At the r²SCAN level, LaTiSi (#129) shows a nearest neighbours (Ti–Si) of 2.68 Å and a nearest neighbours (La–Si) of 3.14 Å.

At the r²SCAN level, ordered Rb0.5K0.5TlO (#8) shows a nearest neighbours (Tl–O) of 2.33 Å, a nearest neighbours (K–O) of 2.68 Å and a nearest neighbours (Rb–O) of 2.79 Å.

At the r²SCAN+U level, Ra2Cu3O4Cl2 (I4/mmm) shows a nearest neighbours (Cu–O) of 1.93 Å, a nearest neighbours (Ra–O) of 2.85 Å and a nearest neighbours (Ra–Cl) of 3.25 Å.

At the r²SCAN level, CaPtSi (#198) shows a nearest neighbours (Pt–Si) of 2.31 Å and a nearest neighbours (Ca–Pt) of 3.17 Å.